First-principles data

| formula | symmetry | case | theory | remark | ionization energy [eV] |
|---|---|---|---|---|---|
| Sr2In2O5 | C2/m | (20-1) surface, ending in half a plane of O over Sr, from the bulk band edges | DFT-r2SCAN | - | 3.44 |
| Sr3MnSn2O9 | #164 | (01-11) face, terminated by MnSn2O6 over Sr3O3, from the bulk band edges | r²SCAN+U | - | 5.88 |
| Mg2NiO4 | Imma | (110) surface, ending in half a plane of Mg over MgNiO4, from the bulk band edges | r²SCAN+U | - | 5.57 |
| Ga2GeO4 | Ama2 | (100) surface, ending in GeO over O, from the bulk band edges | DFT-HSE06 | - | 7.31 |
| Ba3P2 | Ia-3 | (332) surface, ending in 2 Ba (out of Ba5P2) over Ba, half a plane of P, Ba, 2 P and Ba, from the bulk band edges | r²SCAN+rVV10 | - | 2.76 |
| K2Zn2Si8O19 | C2 | (001) surface, ending in half a plane of O over O and SiO, from the bulk band edges | DFT-r2SCAN | - | 7.47 |
| GaAlSb2 | #122 | (110) face, terminated by GaAlSb2 over GaAlSb2, from the bulk band edges | DFT-HSE06 | - | 4.99 |
| In3GaO6 | #148 | (21-34) face, terminated by InO over InO2, from the bulk band edges | DFT-HSE06 | - | 7.15 |
| C12H24INaO6 | R-3 | (01-12) surface, ending in H over H, H (out of HC), HC2O (out of H2C2O), O, H, HC (out of H3C) and H, from the bulk band edges | r²SCAN+rVV10 | - | 4.94 |
| ThGeO4 | I41/amd | (110) surface, ending in 2 O over ThGe, from the bulk band edges | DFT-HSE06 | - | 8.55 |
| Ba2SnTe2Se2 | #11 | (010) face, terminated by Se over Ba2SnTe2, from the bulk band edges | r²SCAN+rVV10 | - | 5.35 |
| Ag2SO3 | #14 | (010) face, terminated by Ag over Ag and O, from the bulk band edges | DFT-r2SCAN | - | 5.14 |
| Ca3Mn2O6 | #139 | (001) face, terminated by O over Ca, from the bulk band edges | DFT-HSE06 | - | 5.38 |
| monoclinic Y2WO6 | - | (013) face, terminated by half a layer of O over O, from the bulk band edges | DFT-r2SCAN | - | 7.05 |
| SrCaNi(PO4)2 | #2 | (01-1) face, terminated by 2 O over O, from the bulk band edges | r²SCAN+U | - | 6.67 |
| YPS | #62 | (101) face, terminated by Y over Y and S, from the bulk band edges | DFT-r2SCAN | - | 4.10 |
| Na3BeAlSi2O8 | P21212 | (001) surface, ending in BeO2 over 2 Na, from the bulk band edges | DFT-r2SCAN | - | 6.18 |
| wadsleyite (Mg2SiO4) | Imma | (001) surface, ending in half a plane of Mg4O4 over 2 O, from the bulk band edges | DFT-HSE06 | - | 8.16 |
| Ba2Si3O8 | #4 | (001) face, terminated by O over Ba, from the bulk band edges | DFT-r2SCAN | - | 5.57 |
| InGaAlSb3 | #44 | (001) face, terminated by half a layer of In over Sb and Al, from the bulk band edges | DFT-HSE06 | - | 4.51 |
| Gd5Y11O24 | #1 | (001) face, terminated by Y3O4 over GdO2, from the bulk band edges | DFT-HSE06 | - | 5.66 |
| Ca2Co3O8 | P-1 | (001) surface, ending in Ca over 4 O, from the bulk band edges | r²SCAN+U | - | 3.06 |
| ZrS3 | #63 | (130) face, terminated by S over S (out of ZrS), Zr (out of ZrS), S and S, from the bulk band edges | DFT-HSE06 | - | 6.22 |
| Dion–Jacobson RbNdTa2O7 | #123 | (102) face, terminated by half a layer of O over O and O, from the bulk band edges | DFT-HSE06 | 4f levels left out | 7.27 |